Calculated properties

We ran rev-vdW-DF2 on the reaction Al(Cp)* → Al* + (Cp)* on Al-terminated NiAl(100) (remark: this method puts whole depositions too far uphill; an adsorbate's ring lies on the surface, and has nearly left its metal) and found that its reaction energy at infinite separation of the adsorbed species is -0.95 eV.
We ran optB88-vdW//rev-vdW-DF2 on Al(CH₂CHCH₂)(C₂H₅)* → Al(CH₂CHCH₂)* + C₂H₅* on Al-terminated Ni₂Al₃(101̄1) (remark: this method puts whole depositions too far uphill) and found that its reaction energy at infinite separation of the adsorbed species is -0.18 eV.